Simulation summary

RPBE predicts that Na3BiCdO5 (sodium bismuth cadmium oxide) (P-1, #2) (compare: mixture) has a RPBE equilibrium volume of 14.21 Å³/atom and a ΔE_f (RPBE) of -1.193 eV/atom. RPBE gives intermetallic NiOs2Ir2 (I4/mmm, #139) (compare: elements) a RPBE equilibrium volume of 13.96 Å³/atom, a ΔE_f (RPBE) of 0.043 eV/atom and a highest RPBE on-site magnetic moment of 0.27 μ_B.